DFT results

Bi4Si3O12 (I-43d), metal: Li by r2SCAN meta-GGA => lower limit of the electrochemical stability window vs. Li 2.39 V, gravimetric lithium storage capacity in the initial reduction step 136 mAh/g